[r²SCAN] GaAlCr5Mo [Pmm2, orthorhombic], -1.2% isotropic strain within the (001) plane: first-shell Al bond distance (max.) = 2.653 angstrom, ε⊥ (normal to the (001) plane) = 0.795 %
[r²SCAN] Al3Zr2 [Fdd2, orthorhombic]: first-shell Al bond distance (max.) = 3.485 angstrom